reaction 1/2 [RhCl3]2(g) + 3/2 HCHO(g) → Rh(s) + 3/2 CO(g) + 3 HCl(g) | optB88-vdW//rev-vdW-DF2 (remark: this method missed its lab check, putting depositions too far uphill) | ΔEel for the reaction: -0.94 eV | ΔG_rxn (200 °C, each gas at 1 bar): -2.70 eV | ΔG_rxn (300 °C, each gas at 1 bar): -3.02 eV | ΔG_rxn (400 °C, each gas at 1 bar): -3.33 eV
clean TiN(100) surface, MoCl5 adsorbed on a full inhibitor layer of aniline (bound by aniline → C6H6N* + ½ H2; 4.5 per nm²), less one molecule per cell,, 1.78 nm² cell, gas at 10 Pa | transition-state theory on rev-vdW-DF2//r2SCAN+rVV10 (remark: not checked against measurements; the adsorbed precursor is ionized, so this holds only at about one per cell; with estimated vibrations) | base-10 logarithm of the equilibrium fractional coverage of the intact adsorbate at 400 °C, without reactions: -5.3
β-gallium sesquioxide (C2/m), magnesium substitutional on gallium (Mg_Ga), in its lowest form at each charge | HSE (remark: the supercell may bias an open shell's anisotropy; not checked against measurements) | CTL (0/-1) referenced to the valence band edge, cell volume changed hydrostatically by -1.5%: 0.783 eV | CTL (0/-1) referenced to the valence band edge, cell volume changed hydrostatically by +1.5%: 0.812 eV | thermodynamic transition level ε(0/-1) relative to the valence band maximum under -2% biaxial strain in the (001) plane: 0.776 eV | thermodynamic transition level ε(0/-1) relative to the valence band maximum under +2% biaxial strain in the (001) plane: 0.711 eV | ε(0/-1) − E_VBM under [100] uniaxial stress at -1% strain: 0.798 eV | ε(0/-1) − E_VBM under [100] uniaxial stress at +1% strain: 0.793 eV
gas-phase reaction SiH3(NEt2) + HF → SiH3F + HNEt2 | transition-state theory on ωB97M(2)//PBE0-D3(BJ) (remark: not checked against measurements; the barrier from the reactants' complex may be much higher) | log10 k_eff (s⁻¹) per molecule at 100 Pa co-reactant pressure and 200 °C: 0.9 | log10 k_eff (s⁻¹) per molecule at 100 Pa co-reactant pressure and 300 °C: 1.1 | log10 k_eff (s⁻¹) per molecule at 100 Pa co-reactant pressure and 400 °C: 1.2